{"formula": "orthorhombic PtSi", "sg": "Pnma, No. 62", "case": "+3% biaxial strain parallel to (001), zero out-of-plane strain", "xc": "PBE", "nearest-neighbor distance averaged over all atoms [Å]": 2.446, "d_min(Si–first shell) [Å]": 2.446, "longest Si–X distance (X = first-shell neighbor) [Å]": 2.974}
{"formula": "Ge", "sg": "P4_32_12, No. 96", "case": "uniaxial ε_[110] = +1.5%, ε_⊥ = 0", "xc": "PBE", "nearest-neighbor distance averaged over all atoms [Å]": 2.530, "d_min(Ge–first shell) [Å]": 2.529, "longest Ge–X distance (X = first-shell neighbor) [Å]": 2.561}
{"formula": "ordered CdS0.5Se0.5", "sg": "P3m1, No. 156", "case": "+2.25% biaxial strain parallel to (11-20), zero out-of-plane strain", "xc": "PBEsol", "nearest-neighbor distance averaged over all atoms [Å]": 2.590, "d_min(Cd–first shell) [Å]": 2.561, "longest Cd–X distance (X = first-shell neighbor) [Å]": 2.681}
{"formula": "SrHgPI", "sg": "Pmm2", "case": "on the lattice of SrHgPBr", "xc": "PBE", "nearest-neighbor distance averaged over all atoms [Å]": 2.806, "average I-site bond length (6 nearest neighbors) [Å]": 3.353}
{"formula": "zinc-blende InP", "case": "+1% biaxial strain parallel to (001), zero out-of-plane strain", "xc": "PBE", "nearest-neighbor distance averaged over all atoms [Å]": 2.598, "d_min(P–first shell) [Å]": 2.598, "longest P–X distance (X = first-shell neighbor) [Å]": 2.598}
{"formula": "ordered Mg0.5Zn0.5O", "sg": "P-4m2, No. 115", "case": "+1% biaxial strain parallel to (001), zero out-of-plane strain", "xc": "PBE", "nearest-neighbor distance averaged over all atoms [Å]": 2.006, "d_min(O–first shell) [Å]": 2.001, "longest O–X distance (X = first-shell neighbor) [Å]": 2.020}
{"formula": "GeScInSe4", "sg": "I-4m2, No. 119", "case": "+3% biaxial strain parallel to (001), zero out-of-plane strain", "xc": "PBEsol", "nearest-neighbor distance averaged over all atoms [Å]": 2.697, "d_min(Sc–first shell) [Å]": 2.666, "longest Sc–X distance (X = first-shell neighbor) [Å]": 2.819}
{"formula": "Zr2Hf2Se3S5", "case": "freestanding sheet, +3% equibiaxial in-plane strain", "xc": "PBE", "nearest-neighbor distance averaged over all atoms [Å]": 2.610, "distance between the outermost atomic planes [Å]": 3.163, "d_min(Hf–first shell) [Å]": 2.569, "longest Hf–X distance (X = first-shell neighbor) [Å]": 2.719}